Crystal; Space group; Method; Modulus of rigidity [GPa]; Modulus of elasticity [GPa]; ν; Crystal density [g/cm^3]; K [GPa]; Universal anisotropic index; experiment
La₂Mg₁₆Ga; R3m, rhombohedral; DFT-r2SCAN; 33.6; 79.1; 0.18; 2.66; 40.7; 0.06; -
TaFeRuZn; F-43m; DFT-r2SCAN; 80.3; 212; 0.32; 11.9; 193; 0.67; -
YAsP₄; P2₁/m, monoclinic; DFT-r2SCAN; 44.4; 110; 0.24; 3.77; 67.7; 0.29; -
Ni₅B₃; I4/mcm, tetragonal; DFT-r2SCAN; 97.8; 262; 0.34; 8.02; 271; 0.20; -
MgAg₁₂Al₆; R3̄, rhombohedral; DFT-r2SCAN; 32.3; 87.8; 0.36; 7.81; 104; 1.7; -
Pd₅Ag₂Sb; I4/mmm, tetragonal; DFT-r2SCAN; 40.5; 111; 0.38; 11.2; 149; 1.2; -
LaScGa6; P4/mmm; DFT-r2SCAN; 39.0; 98.9; 0.27; 6.41; 70.7; 0.05; -
AgCoO₂; P6₃/mmc, hexagonal; r2SCAN+U; 59.8; 162; 0.36; 7.57; 185; 6.2; -
Hf4Co7Ge6; Im-3m; DFT-r2SCAN; 111; 274; 0.24; 10.9; 175; 0.06; -
Ca₅PdZn₄; P4/mmm, tetragonal; DFT-r2SCAN; 23.2; 58.5; 0.26; 3.98; 40.9; 0.40; -
EuBr₃·6H₂O; P2/c, monoclinic; r2SCAN+rVV10; 8.4; 22.3; 0.33; 3.09; 21.3; 0.70; -
Mg₃Rh₂PdSn₃; P6̄2m, hexagonal; DFT-r2SCAN; 44.0; 116; 0.32; 7.66; 102; 0.35; -
Sr(H2PO2)2; C2/c; r2SCAN+rVV10; 15.7; 38.5; 0.22; 2.73; 18.3; 2.6; -
face-centered cubic La; -; DFT-r2SCAN; 10.8; 28.0; 0.30; 6.25; 22.8; 0.76; "Poisson's ratio 0.28 (fcc, polycrystal, derived from measured elastic moduli), density 6.19 g/cm³ (β (fcc, A1), phase stable above 310 C), bulk modulus 23.1 GPa (fcc); La (dhcp, P63/mmc): shear modulus 14.9 GPa; La (hcp, P63/mmc): Young's modulus 38.4 GPa"
ScRhIr₂B; P4/mmm, tetragonal; DFT-r2SCAN; 122; 314; 0.28; 13; 242; 0.53; -
NbNi₃Pd₂; Cmmm, orthorhombic; DFT-r2SCAN; 83.2; 221; 0.32; 10.2; 210; 0.53; -